Computed values

chlorinated m-HfO2(-111) with 9.2 Cl/nm², ligand transfer Cl* + Zn(CH3)2 → CH3* + ZnCl(CH3), which hands CH3 to a top Hf atom (originally bonded to 4 O and 3 Cl), surface unit cell of 1.31 nm² by rev-vdW-DF2//r2SCAN+rVV10 (remark: not checked against measurements; a far lower form of the product probably exists; includes the strain of a crowded layer; the product has a lower form) => reaction energy (from the separated reactants to the separated products) 1.33 eV, desorption energy of the gaseous product 0.71 eV
MgO [Fm-3m], Na on Mg's site next to Sc on Mg's site, in its lowest form at each charge by HSE06 (remark: not checked against measurements) => change in formation energy at a hydrostatic volume change of -1.5% (charge 0) 133 meV, change in formation energy at a hydrostatic volume change of +1.5% (charge 0) -129 meV, change in formation energy at -2% biaxial strain in the (001) plane in the most favourable orientation (charge 0) 247 meV, change in formation energy at +2% biaxial strain in the (001) plane in the most favourable orientation (charge 0) -222 meV, change in formation energy at -1% strain under uniaxial stress along [110] in the most favourable orientation (charge 0) 54 meV, change in formation energy at +1% strain under uniaxial stress along [110] in the most favourable orientation (charge 0) -57 meV
vacancy of O at the head-to-tail 90° domain wall on (011) in polar orthorhombic (Pca21) Hf0.5Zr0.5O2, a twin that exchanges b and c, by the operation (a,c,b), cations ordered in planes that alternate along a, charge 0, defect at (0.25, 0.75, 0.75) of the non-polar parent's cell, 3-fold O site, one defect per 75 Å² of wall by r2SCAN+rVV10 (remark: not checked against measurements; the wall slides freely from some places) => binding energy to the wall (positive if they attract) 0.257 eV
monoclinic GaInO4Zn [P2/m], Zn–W defect pair (ZnGa–WIn), Ga and Zn ordered in rows, charge 0, spin 1, on the In site with 6 O at a mean 2.19 Å, about Cs symmetry, nucleus: In with 6 O at 2.14 to 2.21 Å, 3.32 Å from the atom with the most spin, mean of 2 alike by HSE06 (remark: sensitive to the k-mesh; the isotropic part lacks core polarization) => isotropic ¹¹⁵In hyperfine coupling a 272 MHz, axial ¹¹⁵In hyperfine coupling b (A∥ = a + 2b) 2.98 MHz
Si(100)-(2×1):Cl with one Cl on each dimer atom, etch step Cl(g) → Cl (on its neighbour Si), with the surface's Si-Si parted (the first reaction of Cl• near the C-Si back bond of (*Si)2CCl2; once the site has reacted with 1 Cl2; C in place of the reacting Si atom), surface unit cell of 1.18 nm² by r2SCAN+rVV10 (remark: this method missed its lab check on barriers; a lower path may exist; a structure isn't fully relaxed; another bond may react more easily; includes the strain of a crowded layer; its electronic state is in doubt; semilocal DFT tends to lower or remove radicals' barriers; the etchant has already bound at the start; the path was followed in a higher electronic state; the saddle may be that of another motion) => activation barrier (from an intermediate) 0.18 eV, overall barrier (largest rise from any state to a later one) 0.18 eV
ferroelectric Pca2_1 ZrO2(001) film sandwiched between Ti-terminated TiN(111) electrodes under short-circuit conditions, 8 cation planes thick, rock-salt TiN strained to fit the film, abrupt single-domain model, polarization counted from cubic fluorite, with 1/2 F added for each outermost cation at its top interface, polarized away from the top interface by r2SCAN+rVV10 (remark: not checked against measurements) => out-of-plane strain in the film's middle (relative to the bulk at the same in-plane lattice) 0.1 %, mean out-of-plane polar cation-anion offset in the bulk 0.29 Å
4H-CSi, H–Ti defect pair (H_i–Ti_Si), 4H polytype, charge 0, spin 1/2, on the quasi-cubic site of Si, about Cs symmetry, nucleus: Ti with 1 H at 1.78 Å and 5 C at 1.98 to 2.55 Å, part of the defect and with the most spin by HSE06 (remark: transition-metal guests' couplings missed their lab check; this charge is never the stable one; much of the isotropic part may be the PAW potential's error; the orbital term is left out, and may be large) => isotropic ⁴⁷Ti hyperfine coupling a 37.1 MHz
a-GaZnO (Ga:Zn = 1:2), O atom (bonded to 1 Ga and 3 Zn; 3.60 Å from the defect) at interstitial H (charge -1; as H on metal; nearest metals Zn at 1.6 Å, Zn at 1.6 Å, Ga at 3.0 Å, Zn at 3.5 Å and Zn at 3.6 Å) by LAK on r2SCAN geometries (remark: such values missed their lab check; a learned potential made the glass; usually not the lowest form at this charge; includes a lasting rearrangement of the glass) => quadrupole coupling C_Q of ¹⁷O -2.63 MHz
WSe2, recoiling W atom, 2H polytype, bonded to 6 Se, 150-atom cell at 0 K, at r2SCAN+rVV10's lattice, kicked along [1 -0.71 -0.29 -0.73], 24° from pointing at a bonded neighbour, on a line that passes 1.0 Å from the Se atom 2.3 Å ahead, one trajectory after a recoil of 32.6 eV by r2SCAN molecular dynamics => number of vacant Se sites left 1, number of vacant W sites left 1, number of atoms left out of place (interstitial, shifted or on another element's site) 3, number of atoms that took a like atom's site 1, final distance of the struck atom from its site 3.8 Å
amorphous In-Ga oxide (In:Ga = 1:1), O atom (bonded to 1 In and 2 Ga; 3.64 Å from the defect) at an O vacancy holding one H (charge +1; as H on metal; the missing O was bonded to 1 In and 2 Ga; nearest metals Ga at 1.6 Å, In at 2.2 Å, Ga at 2.8 Å, In at 3.4 Å and Ga at 3.6 Å) by r²SCAN (remark: such values missed their lab check; a learned potential made the glass; includes a lasting rearrangement of the glass) => quadrupole coupling C_Q of ¹⁷O -5.30 MHz, field-gradient asymmetry η 0.79
monoclinic O2Zr, Ti–Sr defect pair (TiZr–SrZr), charge -2, atom: O with 1 Ti at 1.78 Å, 1 Zr at 2.15 Å and 1 Sr at 2.38 Å, 1.8 Å from the defect by r²SCAN => Bader charge of O (ground state) -1.19 e, change in the Bader charge of O (from the perfect crystal) 0.11 e
the reaction Ir(C2H4)2(acac)* → Ir(C2H4)2* + acac* on Ir(211) precovered with 7.7 NH per nm², 1.82 nm² cell, acac: acetylacetonate by RPBE//rev-vdW-DF2 (remark: the barrier may be far too high, as the path may not begin at the reactant's lowest pose; DFT didn't follow the whole path; it binds differently on the clean surface) => energy of the transition state less that on the clean surface, both relative to the gas 3.51 eV
3C-GaP, substitutional Te impurity at the P site (TeP) by HSE06 (remark: this method missed its lab check) => highest stable charge 1 e, lowest stable charge 0.00 e
gas-phase oxidative addition Ir(EtCp)(CO) + NH3 → IrH(EtCp)(NH2)(CO) by ωB97X-D3(BJ) => reaction entropy at 298 K and 1 bar -173.9 J/(mol K), zero-point contribution to the reaction enthalpy 6.2 kJ/mol
interstitial H near the interface of SiO2 on 4H-SiC(11-20), 2.2 Å into the amorphous SiO2 from interface 1, bonded to 1 O at charge +1, bonded to 1 O at charge -1, Fermi level at the VBM of 4H-SiC, against H2 molecules by HISS (remark: one site in one model; the H stays a proton, with its electrons on the stack's own atoms; its depth differs with its charge; not checked against measurements) => formation energy (charge -1) 2.03 eV
cubic AlOs [Pm-3m], substitutional Pd impurity at the Al site (PdAl), element-rich limits at μi = μi(pure element) or where a vacancy formation energy reaches zero, other compounds neglected by PBEsol on r2SCAN geometries (remark: not checked against measurements) => solution energy (Os-rich, Pd from bulk Pd) 1.25 eV, solution energy (Al-rich, Pd from bulk Pd) 1.96 eV